DFT results

We ran optB88-vdW//rev-vdW-DF2 on the reaction Ru(Me-amd)2* + O* → Ru(CH3NC(CH2)NCH3)(Me-amd)* + OH* on Ru(10-11) (Me-amd: N,N'-dimethylacetamidinate) (remark: this method puts whole depositions too far uphill) and found that its ΔE$_{rxn}$ (species adsorbed separately) is 0.18 eV. When breakdown of Mo(PF$_{2}$)$_{2}$(PF$_{3}$)$_{2}$ already adsorbed on molybdenum (110) into Mo(PF$_{2}$)(PF$_{3}$)$_{2}$* and PF$_{2}$* is calculated with optB88-vdW//rev-vdW-DF2 (remark: this method puts whole depositions too far uphill), the ΔE$_{rxn}$ (species adsorbed separately) is 0.23 eV.